Calculated properties

| crystal | case | method | remark | result |
|---|---|---|---|---|
| amorphous HfO2 with 6.7 OH per nm² | reaction O-H* + Ru(EtCp)2 → O-Ru(EtCp)* + EtCpH (Ru(EtCp)2 = bis(ethylcyclopentadienyl)ruthenium) at a full inhibitor layer of acetylacetone (enol) (bound by Hacac + OH* → C5H7O2* + H2O; 3.3 per nm²), 1.19 nm² cell | optB88-vdW//r2SCAN+rVV10 | not checked against measurements; a surface atom is drawn up, over an unknown barrier; one patch of a glass that a learned potential made | reaction energy (from the separated reactants to the adsorbed products) 2.47 eV; reaction energy (from the separated reactants to the separated products) 3.54 eV |
| pristine TiN(100) | reaction HfCp(NMe2)3 → Hf(C5H5)(NMe2)2* + NMe2* (HfCp(NMe2)3 = (cyclopentadienyl)tris(dimethylamido)hafnium), cell footprint 1.16 nm² | rev-vdW-DF2//r2SCAN+rVV10 | not checked against measurements | reaction energy (from the separated reactants to the adsorbed products, with the surface annealed) -1.86 eV |
| Mo (110), bare | reaction [CHO2]* + MoCl5 → Cl* + [CHO2]MoCl4* at a full inhibitor layer of HCOOH (bound by HCOOH → CHO2* + ½ H2; 7.2 per nm²), cell footprint 1.54 nm² | rev-vdW-DF2//r2SCAN+rVV10 | not checked against measurements | reaction energy (from the separated reactants to the adsorbed products) -0.70 eV |
| reaction RuO(EtCp)* → RuO* + (EtCp)* on Ru(0001) | - | optB88-vdW//rev-vdW-DF2 | this method puts whole depositions too far uphill | reaction energy (each species adsorbed separately) 0.04 eV |
| CH3CH2CH* → CH3CH2C* + H* step on ruthenium/silicon-terminated CsCl-type RuSi(110) | - | rev-vdW-DF2 | not checked against measurements | reaction energy (each species adsorbed separately) -0.13 eV |
| a-SiO2 with an OH site density of 4.1 sites/nm² | reaction phenol → OPh* + H* (by O-H scission, opening one of the surface's Si-O bonds), cell footprint 1.45 nm² | optB88-vdW//r2SCAN+rVV10 | not checked against measurements; one patch of a glass that a learned potential made; the slab has a lower form | reaction energy (from the separated reactants to the adsorbed products) -0.91 eV |
| amorphous Si3N4 with 4.3 NH2 and 4.3 NH per nm² | reaction N-H* + Ru(EtCp)(dmpd) → N-Ru(dmpd)* + EtCpH (Ru(EtCp)(dmpd) = (2,4-dimethylpentadienyl)(ethylcyclopentadienyl)ruthenium) at a full inhibitor layer of acetic acid (bound by AcOH + NH2* → C2H3O2* + NH3; 4.3 per nm²), 1.16 nm² cell | r2SCAN+rVV10 | not checked against measurements; its edge-sharing tetrahedra may be unusually reactive; one patch of a glass that a learned potential made; the slab has a lower form | reaction energy (from the separated reactants to the separated products) 2.23 eV |
| reaction Ir(hfac)* → Ir(CF3C(O)CC(CF3)O)* + H* on Ir(111) | hfac: hexafluoroacetylacetonate | optB88-vdW//rev-vdW-DF2 | this method puts whole depositions too far uphill | reaction energy (each species adsorbed separately) 0.13 eV |